Computed values

formula  method  result
gas-phase protolysis NbH3Cp2 + N2H4 → NbH3(NH2NH)Cp + CpH  ωB97X-D3(BJ)  R_Nb–C (reacting bond in reactant 1) 2.37 Å; Nb–C Mayer bond order in the first reactant (reacting bond) 2.02; Hirshfeld atomic charge on niobium in reactant 1 0.41 e; r(H-N) for the reacting bond of reactant 2 1.02 Å; MBO(H–N) for the reacting bond in the second reactant 0.99
the gas-phase protolysis NbCp(CO)4 + HCOOH → Nb(HCOO)(CO)4 + CpH  ωB97X-D3(BJ)  R_Nb–C (reacting bond in reactant 1) 2.38 Å; Nb–C Mayer bond order in the first reactant (reacting bond) 1.92; Hirshfeld atomic charge on niobium in reactant 1 0.33 e; r(H-O) for the reacting bond of reactant 2 0.97 Å; MBO(H–O) for the reacting bond in the second reactant 0.95